| compound | system | theory | remark | electric quadrupole coupling constant C_Q of the O-17 nucleus [MHz] | quadrupole asymmetry parameter η |
|---|---|---|---|---|---|
| am-InGaZnO4 | O atom (bonded to 1 In, 1 Ga and 1 Zn; 3.09 Å from the defect) at interstitial H (charge +1; as a hydroxyl; nearest metals In at 2.4 Å, In at 2.7 Å, Zn at 2.8 Å, Ga at 2.8 Å and In at 2.9 Å) | DFT (r2SCAN) | such values missed their lab check; a learned potential made the glass | 5.09 | 0.24 |